First-principles data

reaction AlH(dmap)* → Al(dmap)* + H* on Al-terminated Ni2Al3(10-11), dmap: 1-dimethylamino-2-propoxide by rev-vdW-DF2 => Al-H distance in the transition state (breaking bond) 2.91 Å, magnitude of the transition state's imaginary frequency (rigid slab) 449 cm-1, net Bader charge on the adsorbate in the transition state -1.34 e, zero-point correction to the forward barrier -0.07 eV